Calculated properties

MnSiS4 (No. 12) by HSE => electronic dielectric constant 9.49, refraction index 3.08, optical birefringence 1.228, sub-bandgap reflectance 0.260, clamped-ion polarisability 19.4 Å³ per formula unit
Bi6GeTe10 (No. 166) by r2SCAN and r2SCAN+rVV10 => electronic dielectric constant 26.3, refraction index 5.13, optical birefringence 1.017, sub-bandgap reflectance 0.454, clamped-ion polarisability 123 Å³ per formula unit, largest ωLO among the polar modes 152 cm⁻¹
PtGeF6 (No. 12) by r2SCAN and r2SCAN+rVV10 => electronic dielectric constant 2.66, ε0 − ε∞ 2.31, refraction index 1.63, optical birefringence 0.144, sub-bandgap reflectance 0.057, clamped-ion polarisability 8.65 Å³ per formula unit
Ca4SiN4 (No. 14) by HSE => electronic dielectric constant 4.86, refraction index 2.21, optical birefringence 0.058, sub-bandgap reflectance 0.141, clamped-ion polarisability 18.0 Å³ per formula unit
Cd2HgTe3 (No. 36) by r2SCAN and r2SCAN+rVV10 => electronic dielectric constant 8.72, ε0 − ε∞ 4.16, refraction index 2.95, optical birefringence 0.021, sub-bandgap reflectance 0.244, clamped-ion polarisability 35.8 Å³ per formula unit
GaGeAsS (No. 156) by r2SCAN and r2SCAN+rVV10 => electronic dielectric constant 8.34, ε0 − ε∞ 1.66, refraction index 2.89, optical birefringence 0.489, sub-bandgap reflectance 0.236, clamped-ion polarisability 15.6 Å³ per formula unit
HfTiO4 (P21212) by HSE => electronic dielectric constant 5.00, refraction index 2.24, optical birefringence 0.100, sub-bandgap reflectance 0.146, clamped-ion polarisability 9.20 Å³ per formula unit [measured: HfTiO4 (orthorhombic, Pbcn): refractive index = 2.2 (film, at 550 nm, annealed, XPS Hf:Ti 0.38:0.62)]
Li3TaO4 (Pmn21) by r²SCAN => electronic dielectric constant 2.98, ε0 − ε∞ 3.15, refraction index 1.73, optical birefringence 0.057, sub-bandgap reflectance 0.071, clamped-ion polarisability 8.47 Å³ per formula unit
Sc2TiO5 (Cmcm) by HSE => electronic dielectric constant 4.07, refraction index 2.02, optical birefringence 0.061, sub-bandgap reflectance 0.114, clamped-ion polarisability 12.1 Å³ per formula unit
CuYBaSeS2 (No. 63) by HSE => electronic dielectric constant 5.71, refraction index 2.39, optical birefringence 0.151, sub-bandgap reflectance 0.168, clamped-ion polarisability 21.5 Å³ per formula unit
La2ZnMnO6 (P21/c) by HSE => electronic dielectric constant 5.28, refraction index 2.30, optical birefringence 0.028, sub-bandgap reflectance 0.155, clamped-ion polarisability 16.7 Å³ per formula unit
NiAs-type MgSe by HSE => electronic dielectric constant 5.93, refraction index 2.43, optical birefringence 0.001, sub-bandgap reflectance 0.174, clamped-ion polarisability 6.10 Å³ per formula unit [measured: MgSe (phase not stated): refractive index = 2.44 (at 589 nm); MgSe (rock-salt, Fm-3m): electronic permittivity = 5.95]
Cd2CaAs2 (No. 164) by r²SCAN => electronic dielectric constant 11.6, ε0 − ε∞ 10.1, refraction index 3.41, optical birefringence 0.114, sub-bandgap reflectance 0.299, clamped-ion polarisability 22.6 Å³ per formula unit
K2Au2P2Se6 (C2/m) by HSE => electronic dielectric constant 5.81, refraction index 2.41, optical birefringence 0.123, sub-bandgap reflectance 0.171, clamped-ion polarisability 47.0 Å³ per formula unit
SrV4O8 (C2/m) by r2SCAN+U and HSE06 (remark: has imaginary modes) => electronic dielectric constant 4.36, refraction index 2.09, optical birefringence 0.689, sub-bandgap reflectance 0.124, clamped-ion polarisability 22.3 Å³ per formula unit, largest ωLO among the polar modes 755 cm⁻¹
MgSrBaAsP (No. 36) by r2SCAN and r2SCAN+rVV10 => electronic dielectric constant 7.50, ε0 − ε∞ 7.71, refraction index 2.74, optical birefringence 0.021, sub-bandgap reflectance 0.216, clamped-ion polarisability 23.7 Å³ per formula unit
PdMgF6 (No. 163) by r²SCAN => electronic dielectric constant 2.79, ε0 − ε∞ 2.34, refraction index 1.67, optical birefringence 0.011, sub-bandgap reflectance 0.063, clamped-ion polarisability 8.37 Å³ per formula unit
VCaSi4O11 (No. 33) by HSE => electronic dielectric constant 2.29, refraction index 1.51, optical birefringence 0.018, sub-bandgap reflectance 0.042, clamped-ion polarisability 18.7 Å³ per formula unit
β-MoZnO4 by HSE => electronic dielectric constant 4.94, refraction index 2.22, optical birefringence 0.199, sub-bandgap reflectance 0.144, clamped-ion polarisability 8.86 Å³ per formula unit
beta1-ThK2F6 by r²SCAN => electronic dielectric constant 2.26, ε0 − ε∞ 5.78, refraction index 1.50, optical birefringence 0.036, sub-bandgap reflectance 0.040, clamped-ion polarisability 10.0 Å³ per formula unit [measured: ThK2F6 (phase not stated): refractive index = 1.488 (at 589 nm, middle principal value)]
Fe2Ca3N4 (No. 44) by HSE => electronic dielectric constant 5.75, refraction index 2.40, optical birefringence 0.641, sub-bandgap reflectance 0.169, clamped-ion polarisability 21.4 Å³ per formula unit
In4Te3 (No. 58) by r2SCAN and r2SCAN+rVV10 => electronic dielectric constant 17.0, ε0 − ε∞ 14.1, refraction index 4.12, optical birefringence 0.425, sub-bandgap reflectance 0.372, clamped-ion polarisability 45.2 Å³ per formula unit
CsHSi2O5 (No. 62) by r²SCAN (remark: has imaginary modes) => electronic dielectric constant 2.34, refraction index 1.53, optical birefringence 0.034, sub-bandgap reflectance 0.044, clamped-ion polarisability 10.5 Å³ per formula unit, largest ωLO among the polar modes 1403 cm⁻¹
AlInCu2S4 (No. 82) by HSE => electronic dielectric constant 6.09, refraction index 2.47, optical birefringence 0.007, sub-bandgap reflectance 0.179, clamped-ion polarisability 23.7 Å³ per formula unit